rhombohedral NbO$_{12}$P$_6$ [#148] by rev-vdW-DF2 → density of electronic states g(E) within roughly 0.4 eV on either side of the Fermi level 0.273 states/eV per atom
orthorhombic nickel palladium tin antimonide Ni$_6$Pd$_2$Sn$_3$Sb [#25], -0.5% uniaxial strain along [001] by optB88-vdW → density of electronic states g(E) within roughly 0.4 eV on either side of the Fermi level 0.656 states/eV per atom
LaY2O4 [Cmcm], +1.5% biaxial strain in the (001) plane, other dimensions held by HISS (remark: doubtful: the average over energy may be far from the value at the Fermi level itself, and can even change the other way) → density of electronic states g(E) within roughly 0.4 eV on either side of the Fermi level 0.136 states/eV per atom
orthorhombic indium bismuth telluride InBi$_2$Te$_4$ [#55] by DFT-PBEsol → density of electronic states g(E) within roughly 0.4 eV on either side of the Fermi level 0.360 states/eV per atom
orthorhombic lutetium scandium niobium silicide LuScNb$_2$Si$_2$ [#46] by DFT-r2SCAN → density of electronic states g(E) within roughly 0.4 eV on either side of the Fermi level 0.684 states/eV per atom
trigonal S$_3$SeVW [#156] by PBEsol+SOC → density of electronic states g(E) within roughly 0.4 eV on either side of the Fermi level 0.303 states/eV per atom, maximum spin magnetic moment on a single atom 0.807 μB, maximum absolute local orbital moment 0.003 μB
orthorhombic Ti$_5$CrMn$_6$ intermetallic [#71] by vdW-DF-C09 → density of electronic states g(E) within roughly 0.4 eV on either side of the Fermi level 0.935 states/eV per atom
VCrB4 [Pmma], on the lattice of VWB4 by DFT-r2SCAN → density of electronic states g(E) within roughly 0.4 eV on either side of the Fermi level 0.357 states/eV per atom, electron spin polarization in an energy window around E$_F$ 20.16 %, Hill-averaged shear modulus G$_H$ 189.3 GPa, Hill-averaged Young's modulus 433.1 GPa, maximum spin magnetic moment on a single atom 2.322 μB, Poisson's ratio (Voigt–Reuss–Hill average) 0.144
monoclinic Ta$_2$V$_2$CrRh intermetallic [#8] by DFT-PBEsol → density of electronic states g(E) within roughly 0.4 eV on either side of the Fermi level 0.769 states/eV per atom, ΔE relative to the Amm2 configuration 12.27 meV per atom
NbSiC2 [P3m1] by WC → density of electronic states g(E) within roughly 0.4 eV on either side of the Fermi level 0.350 states/eV per atom
hexagonal scandium yttrium nitride Sc$_3$YN$_2$ [#194], +2.4% biaxial strain in the (0001) plane, other dimensions held by DFT-PBEsol → density of electronic states g(E) within roughly 0.4 eV on either side of the Fermi level 0.760 states/eV per atom, ΔE vs. the undeformed cell 15.93 meV per atom, half-trace of the in-plane stress tensor (compression negative) 6.210 GPa
Hf4FeZn3 [P4/mmm], spins alternating (110) planes by DFT-PBEsol → density of electronic states g(E) within roughly 0.4 eV on either side of the Fermi level 0.614 states/eV per atom, maximum spin magnetic moment on a single atom 0.001 μB, E − E$_{FM}$ (reference started ferromagnetic) 57.06 meV per Fe atom